DFT results

[r2SCAN+rVV10] a shorted capacitor of wurtzite Al0.67Sc0.33N (0001) between Al-ended RuAl(001) electrodes, 8 cation planes thick, ordered alloy with zigzag chains of the rarer cation, CsCl-type RuAl strained to fit the film, abrupt single-domain model, at the interface that the polarization points away from (remark: not checked against measurements; the electrode is strained by up to 5.5%): surface density of contacts between the film's Sc and the electrode's Al = 9.6 per nm², shortest contact distance between film Sc and electrode Al atoms = 2.90 angstrom, mean interfacial bond length between film Sc and electrode Al = 3.05 angstrom